DFT results

With optB88-vdW//rev-vdW-DF2, we obtain for *CH3CH → *CH3C + *H on Mo5Si3(110) (Si-terminated) (remark: not checked against measurements) an energy of reaction with all species adsorbed separately of -0.31 eV. With rev-vdW-DF2, we obtain for *HN(CH3)2 → *N(CH3)2 + *H on TaSi2(10-12) (Si-terminated) (remark: not checked against measurements) an energy of reaction with all species adsorbed separately of -0.46 eV. With optB88-vdW//rev-vdW-DF2, we obtain for the reaction RuCp2* + H* → Ru(Cp)* + CpH* on Ru(0001) (remark: this method puts whole depositions too far uphill) an energy of reaction with all species adsorbed separately of -1.69 eV. With optB88-vdW//r²SCAN+rVV10, we obtain for the reaction [C2H4O]H* + HfCl4 → [C2H4O]HfCl3* + HCl at a full inhibitor layer of ethanol (bound by EtOH → C2H5O* + ½ H2; 4.2 per nm²) on clean (111) facet of Pt (simulation cell cross-section 1.67 nm²) (remark: not checked against measurements; the reference layer relaxed to a lower form) an energy of the separated products relative to the separated reactants of -0.25 eV. With RPBE//r²SCAN+rVV10, we obtain for the etch step (*Ge)SiF3 + HF(g) → *GeH + SiF4(g) (HF breaking the last Si-Ge back bond; once the site has reacted with 2 F2; Ge in place of two of the site's Si neighbours) on Si(100)-(2×1) slab fully F-capped at the dimers, one F per dimer atom (1.18 nm^2 surface supercell) (remark: not checked against measurements; other bonds change too) a net reaction energy including product desorption, relative to the separated reactants of -1.86 eV, an E(adsorbed products) − E(separated reactants) of -1.54 eV and an E_des of the gaseous product of -0.32 eV. Calculations on the reaction O-TiCl3* + H2O → O-TiCl2(OH)* + HCl (co-reactant's ligand exchange; following O-H* + TiCl4 → O-TiCl3* + HCl; the grafted Ti is bonded to one O and one OH of the surface) on hydroxylated anatase TiO2(001), with 4.7 terminal OH per nm² (1.28 nm² cell) with RPBE//r²SCAN+rVV10 (remark: not checked against measurements; other bonds change too) yield an overall reaction energy, from separated reactants to separated products of -0.05 eV. With r²SCAN+rVV10//rev-vdW-DF2, we obtain for dissociation of adsorbed SiClI2 into SiI2* and Cl* on Si-terminated C54 TiSi2(111) (remark: not checked against measurements) an energy of reaction with all species adsorbed separately of 0.04 eV. With optB88-vdW//rev-vdW-DF2, we obtain for the loss of one N atom from adsorbed HCN to the Al/Rh-terminated RhAl(110) surface, leaving CH* and N* (remark: not checked against measurements) an energy of reaction with all species adsorbed separately of 0.59 eV. Calculations on the reaction MoI4* + SiCl3* → MoI3* + SiCl3I* on Si-terminated hexagonal MoSi2(10-11) with rev-vdW-DF2 (remark: this method puts whole depositions too far uphill; the surface itself rearranges) yield an energy of reaction with all species adsorbed separately of 0.55 eV. With optB88-vdW//rev-vdW-DF2, we obtain for the dissociation of adsorbed Mo(NH)Cl2 into adsorbed Mo(NH)Cl and Cl on Mo/N-terminated β-Mo2N(001) (remark: this method puts whole depositions too far uphill) an energy of reaction with all species adsorbed separately of -0.37 eV. Calculations on the reaction Hacac → acac* + H* (by O-H scission, opening one of the surface's Si-O bonds; Hacac = acetylacetone (enol)) on amorphous SiO2 with 4.1 OH per nm² (1.45 nm² cell) with rev-vdW-DF2//r²SCAN+rVV10 (remark: not checked against measurements; one patch of a glass that a learned potential made; the slab has a lower form) yield a reaction energy from the separated reactants to the adsorbed products of -0.66 eV. Calculations on the reaction CH2C(O)CHCO* → CH2C(CH)O* + CO* on Rh(111) with RPBE//rev-vdW-DF2 (remark: not checked against measurements) yield an energy of reaction with all species adsorbed separately of -0.44 eV. Calculations on the loss of one N atom from adsorbed CH3N to the Al/Sc-terminated Al3Sc(111) surface, leaving CH3* and N* with rev-vdW-DF2 (remark: not checked against measurements) yield an energy of reaction with all species adsorbed separately of 0.23 eV. With rev-vdW-DF2, we obtain for the loss of one H atom from adsorbed CH3CH2CH2CH2 to the Al/Ir-terminated IrAl(110) surface, leaving CH3CH2CH2CH* and H* (remark: not checked against measurements) an energy of reaction with all species adsorbed separately of -0.03 eV. With r²SCAN+rVV10//rev-vdW-DF2, we obtain for the loss of one H atom from adsorbed AlH2(CH3) to the Al/Ni-terminated NiAl(110) surface, leaving AlH(CH3)* and H* (remark: this method puts whole depositions too far uphill) an energy of reaction with all species adsorbed separately of -0.31 eV. Calculations on the reaction Ni(CH3N(CH2)CH2CH(CH3)O)* → Ni* + CH3N(CH2)CH2CH(CH3)O* on Ni-terminated δ-Ni2Si(100) (axes b < a < c) with r²SCAN+rVV10//rev-vdW-DF2 (remark: this method puts whole depositions too far uphill) yield an energy of reaction with all species adsorbed separately of -0.22 eV.